Simulation summary

Formula, Space group, System, Theory, Remark, ω_max(Γ) [cm^-1]
RuMg, "P4/mmm, tetragonal", -, r2SCAN meta-GGA, without LO-TO splitting, 296
AlCu, "R-3m, rhombohedral", +1.2% uniaxial strain along [0001], DFT (PBEsol), without LO-TO splitting, 297